Ba4Cu7Sc2AlO6 in I4/mmm by r²SCAN -> total magnetic moment per atom 0.0 μB/atom
TaPt in P4/nmm by r²SCAN -> rigidity modulus 95 GPa, E-modulus 254 GPa
MnCo in P4/mmm by RPBE (remark: on (001)) -> potential of zero charge (RPBE) -1.17 V, areal double-layer capacitance C$_{dl}$ from DFT-RPBE 20.4 μF/cm²
RbTaSe$_{2}$ in P6$_{3}$/mmc by r²SCAN -> ε$_{∞}$ (r2SCAN) 10.82
Pb$_{2}$SbF$_{7}$ in Fmm2 by r²SCAN -> density ρ 6.81 g/cm3, E$_{compound}$ − E$_{competing}$ phases 15 meV/atom, energy of cohesion 3.97 eV per atom
NbCo$_{6}$Sn$_{3}$ in P6$_{3}$/m by r²SCAN -> formation enthalpy 0.2 eV per atom
Ag₅CuB₁₀O₁₈ in P2₁, #4 by r²SCAN -> rigidity modulus 54 GPa, E-modulus 135 GPa
KC$_{2}$PO$_{4}$N$_{4}$H$_{6}$ in Fdd2 by r²SCAN -> bulk elastic modulus 27 GPa